First-principles data

When SrO(100) [Fm3̄m] on a MgSiN₂(010) [Pna2₁] substrate is calculated with r2SCAN+rVV10 with HSE06 band edges, the valence band offset of SrO with respect to MgSiN₂ is -2.53 eV and the conduction band offset of SrO with respect to MgSiN₂ is -3.34 eV.